When Cs₂Ir₅O₁₀ in P-1 is calculated with r²SCAN, the elongation of the equilibrium crystal shape is 1.01, the degree of flatness of the equilibrium particle shape is 3.05, the percentage area of the main crystallographic form in the equilibrium habit is 56 %, the ⟨γ⟩_Wulff is 0.57 J m⁻², the nanoparticle formation energy (size 5 nm) is -0.889 eV per atom and the equilibrium crystal shape (ECS) sphericity Ψ is 0.75.

When MnCoNiGa in I-4m2 is calculated with r²SCAN, the calculated band gap is 0.00 eV.

We ran r²SCAN on Mn₂GaO₆ in Pbcn and found that its calculated density is 5.46 g cm⁻³, its energy above the lowest-energy combination of other phases is 90 meV/atom and its E_coh is 4.76 eV per atom.

When boron trioxide in I4/mcm is calculated with r2SCAN+rVV10, the hole self-trapping energy is 0.59 eV and the self-trapped hole (STH) level above Ev is 1.35 eV.

When YSnSb₄Te₄ in R-3m is calculated with r²SCAN, the atomic volume is 33.5 Å³/atom.

We ran r2SCAN+rVV10 on LaI in P63/mmc (face: (0 0 1)) and found that its ⟨γ⟩_Wulff is 0.67 J m⁻², its percentage area of the main crystallographic form in the equilibrium habit is 51 %, its degree of flatness of the equilibrium particle shape is 1, its elongation of the equilibrium crystal shape is 1, its equilibrium crystal shape (ECS) sphericity Ψ is 0.95 and its nanoparticle formation energy (size 5 nm) is -1.121 eV per atom.

We ran r²SCAN on Zr₃TaBN₃ in Cmcm and found that its shear modulus G is 165 GPa and its Young's modulus (Y) is 412 GPa.

When NaCaNd₃GeS₄ in Cm is calculated with HSE (remark: 4f levels left out), the calculated minimum vertical gap between the valence and conduction bands is 0.57 eV and the calculated SOC-corrected band gap is 0.52 eV.

We ran r²SCAN on Zn(NH₂)₂ in I-43m and found that its calculated density is 1.96 g cm⁻³, its energy above the lowest-energy combination of other phases is 21 meV/atom and its E_coh is 3.25 eV per atom. In the lab, Zn(NH2)2 (phase not stated) shows a density of 2.13 g/cm³ (298 K, amorphous powder).

When Nd6Zn5 in Immm is calculated with r2SCAN+rVV10 (remark: 4f moments left out), the magnetization M is 0.00 Bohr magnetons per atom.

We ran r²SCAN on tetragonal BaNi₂As₂(103) surface in I4/mmm (non-spin-polarized) and found that its work function Φ is 3.56 eV.

When Sc₁₆O₁₅ in R-3m is calculated with r2SCAN+rVV10, the calculated density is 4.56 g cm⁻³, the energy above the lowest-energy combination of other phases is 66 meV/atom, the E_coh is 6.65 eV per atom and the Fermi-level density of states is 0.47 per eV per atom.

When Au₅In₆Se₁₂I in Fmm2 is calculated with HSEsol, the formation energy from the elements is -0.40 eV per atom.

When Zr2GeSiSbTe in P-4m2 is calculated with r²SCAN, the magnetization M is 0.00 Bohr magnetons per atom.

We ran r2SCAN+rVV10 on Bi₂TeS₂(100) surface in Pnma and found that its γ_surf is 0.20 J m⁻².

When NaAgGeF₆ in P2₁/c is calculated with HSE, the formation energy from the elements is -2.40 eV per atom.

When GaZrNbO₆ in P321 is calculated with r²SCAN, the calculated density is 5.74 g cm⁻³, the energy above the lowest-energy combination of other phases is 46 meV/atom and the E_coh is 6.47 eV per atom.

When Ta₂Co₃Si in R-3m is calculated with r²SCAN (remark: the magnetic order is undecided), the largest local moment is 0.25 Bohr magnetons, the μ_0M_s is 0.18 T and the magnitude of the spin polarization at the Fermi level is 16 %.

We ran r²SCAN on a dilute O solute in Sc2Ti2N3 in R-3m and found that its N-site substitutional solution enthalpy of O is -6.86 eV, its solution energy of O on the N site at saturation is 0.15 eV and its relaxation volume of O on the N site is -1.9 Å3.

We ran r2SCANh on Li7BiSe2 in Ibam and found that its atomic volume is 18.4 Å³/atom.

When Mg₂Hf₃N₂ in R-3m is calculated with r²SCAN, the atomic volume is 16.2 Å³/atom.

We ran r2SCAN+rVV10 on In₄ZrS₈ in R3m and found that its magnetization M is 0.00 Bohr magnetons per atom.

When Bi8Ga14TiRuO36 in P2 is calculated with r2SCANh, the atomic volume is 13.0 Å³/atom.

We ran HSE06+D3 on antifluorite rubidium monoxide in Fm-3m and found that its formation energy from the elements is -1.07 eV per atom. In experiments on Rb2O (Fm-3m), the formation enthalpy is -82.92 kcal/mol.

We ran r²SCAN on Cu₂GeO₃ in Pma2 and found that its calculated density is 4.64 g cm⁻³, its energy above the lowest-energy combination of other phases is 113 meV/atom and its E_coh is 4.42 eV per atom.

We ran r2SCAN+rVV10 on CsLi₂TlTiO₄ in P1 and found that its shear modulus G is 19 GPa and its Young's modulus (Y) is 49 GPa.

When MoFeSi₂ in P2₁ is calculated with r²SCAN, the calculated density is 6.63 g cm⁻³, the energy above the lowest-energy combination of other phases is 146 meV/atom, the E_coh is 5.14 eV per atom and the Fermi-level density of states is 0.46 per eV per atom.

We ran r2SCAN+rVV10 on CsSc₉In₈Hf₃Se₂₄ in R-3m and found that its magnetization M is 0.00 Bohr magnetons per atom.

When BeSiB₂N₄ in Pmn2₁ is calculated with r²SCAN, the vertical energy gap from the conduction band edge to the next band up is 1.16 eV, the smallest energy separation to the next band among states near the valence band maximum is 0.17 eV, the smallest principal effective mass of holes is 0.46 m_e, the largest principal effective mass of holes is 3.14 m_e, the absolute VBM offset between spin channels is 0.00 eV and the separation ΔE between the top valence band and the next lower band at the hole band edge is 0.25 eV.

When Ta2CuGeSi2As in P4/nmm is calculated with r²SCAN, the formation energy from the elements is -0.38 eV per atom.

When Ca₃Pb₃Bi₆Te₁₆(0001) surface in R-3m is calculated with r2SCAN+rVV10, the γ_surf is 0.17 J m⁻².

We ran r²SCAN on the (10-10) surface of Zr2ZnC in P63/mmc and found that its γ_surf is 1.36 J m⁻².